Simulation summary

With PET-OMat-S (machine-learned potential), we obtain for a neutral Zr interstitial in cubic BaZrO3 (Pm-3m) (40-atom cell, from the pure elements) an energy of formation of 6.72 eV.
With DFT (LDA), we obtain for a neutral In-on-Sc antisite in ScAl2InO6 (R3) (40-atom cell, from the pure elements) (remark: doubtful: it includes the strain energy of another functional's geometry) an energy of formation of 5.24 eV.
With DFT-PBE, we obtain for a neutral O vacancy (next to 1 Pt and 2 Ru) in RuPtO4 (Cmmm) (24-atom cell, from the pure elements) (remark: doubtful: it includes the strain energy of another functional's geometry) an energy of formation of 2.32 eV.
With r²SCAN+rVV10, we obtain for a neutral Ga_Al center (next to 1 As and 3 P) in Al₂Ga₄P₃As₃ (P1, No. 1) (36 atoms per supercell, pure elements as reference) (remark: doubtful: it includes the strain energy of another functional's geometry) an energy of formation of 0.41 eV.
Calculations on a neutral In-on-Sb antisite (next to 4 In) in In3Ga2As3Sb2 (Cm) (30-atom cell, from the pure elements) with DFT-PBEsol yield an energy of formation of 1.03 eV.
With optB88-vdW, we obtain for a neutral V_Si center in CaF2-type NiSi₂ (24-atom supercell, Si-rich conditions) (remark: doubtful: it includes the strain energy of another functional's geometry) an energy of formation of 0.22 eV.
With PET-OMat-S (machine-learned potential), we obtain for a neutral V_Cr center in Z-phase NbCrN (24 atoms per supercell, pure elements as reference) an energy of formation of 2.27 eV.
With optB88-vdW, we obtain for a neutral V_Se center in a sheet of PtSe₂ (36-atom supercell, Pt-rich conditions) (remark: doubtful: it includes the strain energy of another functional's geometry) an energy of formation of 1.66 eV.